Calculated properties

Formula, Space group, Case, Method, Result
MgGaAlO4 (magnesium gallium aluminum oxide), Imma, +3% biaxial strain in the (001) plane, GGA-PBEsol, hole effective mass (harmonic mean over directions) 1.512 m_0; strain energy 11.20 meV per atom; mean in-plane stress σ∥ (positive = tensile) 5.971 GPa
BaPb2As2O8, P1, "+2% biaxial strain in the (010) plane, other dimensions held", GLLB-SC, hole effective mass (harmonic mean over directions) 1.877 m_0